Formula & Method & Remark & Result \\
\hline
the reaction RuCl2(CO)* → RuCl2* + CO* on Ru(0001) & optB88-vdW//rev-vdW-DF2 & the same calculation in rev-vdW-DF2 missed its lab check & intrinsic activation energy of the surface step, from the adsorbed reactant 0.10 eV \\
the reaction cyclo[C(CH3)(O)CHCHCHCH]* → CH3C(O)CHCHCHCH* on Rh(211) & optB88-vdW//rev-vdW-DF2 & the same calculation in rev-vdW-DF2 missed its lab check & intrinsic activation energy of the surface step, from the adsorbed reactant 0.85 eV \\
CH2C(O)CHC(C)O* dissociation to CHC(O)CHC(C)O* + H* at the (111) surface of molybdenum & rev-vdW-DF2 & this method missed its lab check & intrinsic activation energy of the surface step, from the adsorbed reactant 1.17 eV \\
reaction IrCp(CO)2* → Ir(cyclo[CCHCHCHCH])(CO)2* + H* on Ir(211) & optB88-vdW//rev-vdW-DF2 & the same calculation in rev-vdW-DF2 missed its lab check; a pose with a barely broken bond is lower; it probably has a faster way to split & intrinsic activation energy of the surface step, from the adsorbed reactant 0.69 eV \\
Ti(CH3)(NH2)Cl3* fragmentation step giving Ti(CH3)Cl3* + NH2* on a TiN(100) slab with an N/Ti mixed termination & r²SCAN+rVV10//rev-vdW-DF2 & the same calculation in rev-vdW-DF2 missed its lab check & intrinsic activation energy of the surface step, from the adsorbed reactant 1.23 eV \\
the reaction SiF3CH3* → SiF2CH3* + F* on Si-terminated hexagonal MoSi2(10-11) & r²SCAN+rVV10//rev-vdW-DF2 & the same calculation in rev-vdW-DF2 missed its lab check & intrinsic activation energy of the surface step, from the adsorbed reactant 1.15 eV; apparent activation barrier, referenced to the gas-phase reactant 0.81 eV \\
CH3C(CH2)CH3* dissociation to CH3C(CH)CH3* + H* at the (110) surface of tungsten & rev-vdW-DF2 & this method missed its lab check & intrinsic activation energy of the surface step, from the adsorbed reactant 0.44 eV; apparent activation barrier, referenced to the gas-phase reactant -1.27 eV \\
H loss from CH3CHC* to give CH2CHC* and H* on the Si-terminated (210) facet of TiSi (axis convention b < c < a) & r²SCAN+rVV10//rev-vdW-DF2 & the same calculation in rev-vdW-DF2 missed its lab check & intrinsic activation energy of the surface step, from the adsorbed reactant 0.48 eV \\
dissociation of adsorbed SiI2CH2CHCH2 into adsorbed SiICH2CHCH2 and I on the Ni/Si-terminated NiSi(111) surface & RPBE//rev-vdW-DF2 & - & intrinsic activation energy of the surface step, from the adsorbed reactant 0.11 eV \\
conversion of adsorbed cyclic CCCHCHCH into adsorbed CHCHCHCC on Al3Ta(110) with Al termination & optB88-vdW//rev-vdW-DF2 & the same calculation in rev-vdW-DF2 missed its lab check & intrinsic activation energy of the surface step, from the adsorbed reactant 1.41 eV \\
*CH2CC → *CHCC + *H on NiSi2(111) (Si-terminated) & RPBE//rev-vdW-DF2 & - & intrinsic activation energy of the surface step, from the adsorbed reactant 1.71 eV \\